DFT results

We ran GGA-PBEsol on monoclinic Mg2Zn2Sn3HgTe8 [C2] (remark: doubtful) and found that its CBM effective mass is 0.34 m_0.

When a hexagonal ordered Ba0.5Sr0.5O(11-20) slab [P-6m2] (9.1 Å film) is calculated with GGA-PBEsol, the surface energy is 0.9 J/m2.

When a rhombohedral Pt3Cu(10-10) slab [R-3m] (6.3 Å film) is calculated with N12, the workfunction is 5.2 eV.

When S_O in rhombohedral LiLa2FeO6 [R-3] (1 in 24) is calculated with PBEsol+U (remark: not the ground state), the net magnetic moment of the simulation cell (spin only) is 12 μ_B and the maximum spin magnetic moment on a single atom is 2.845 μ_B.

We ran HSE on Se_i⁰ in trigonal Cd5HgS4Se2 [P3m1] (36-atom cell) and found that its calculated widest band gap in the vicinity of the Fermi level is 1.052 eV and its calculated HOMO-LUMO energy gap ΔE_HL is 1.052 eV.

We ran r²SCAN+rVV10 on Au_Cu in tetragonal TiCuAl [I4mm] (1 in 9) and found that its DOS within ~0.4 eV of E_F is 0.640 states/eV per atom.

We ran vdW-DF2 on the (11-20) surface of PdNi3 [R-3m] (6.4 Å film) and found that its magnetic moment per atom is 0.6 μB per atom.

When V_Pt⁰ in orthorhombic Mn2PtNi5 [Pbam] (32-atom cell) is calculated with GGA-PBEsol, the DOS within ~0.4 eV of E_F is 1.206 states/eV per atom, the near-E_F spin polarization is 14.50 %, the net magnetic moment of the simulation cell (spin only) is 36.43 μ_B and the maximum spin magnetic moment on a single atom is 3.265 μ_B.

We ran MACE-MPA-0 (machine-learned potential) on Gd substituting for Y in A-type Y2O3 [P-3m1] (1 in 18) and found that its energy of substitution is 0.1 eV.

When Zn_Fe (site 2 of 2) in tetragonal Fe4Pt5Ni [P4/mmm] (25% Zn) is calculated with HSE, the DOS within ~0.4 eV of E_F is 0.377 states/eV per atom, the near-E_F spin polarization is -45.52 %, the net magnetic moment of the simulation cell (spin only) is 12.81 μ_B and the maximum spin magnetic moment on a single atom is 3.538 μ_B.

We ran vdW-DF2 on V_O⁰ (site 2 of 8) in monoclinic Sr3CaSn4O12 [Pm] (40-atom cell, from the pure elements) (remark: doubtful: it includes the strain energy of another functional's geometry) and found that its formation energy E_f is 4.4 eV.

When orthorhombic Sr4TaSbN2O6 [Amm2] is calculated with HSE, the average distance d_avg from Sb to the 6 nearest atoms is 2.015 angstrom.

We ran r²SCAN-L on monoclinic Sc3AsTe2 [C2/c] and found that its DOS within ~0.4 eV of E_F is 0.588 states/eV per atom.

When monoclinic Nb4VSi3 [C2/c] is calculated with BEEF-vdW, the DOS within ~0.4 eV of E_F is 0.625 states/eV per atom.

When P substituting for Te (4-fold site) in Sc3Te4 [P-1] (1 in 20) is calculated with HSE (remark: doubtful: it includes the strain energy of another functional's geometry), the energy of substitution is 0.2 eV.

We ran GGA-PBEsol on tetragonal YAuBi2 [P4/nmm] and found that its heat of formation is -0.6 eV per atom.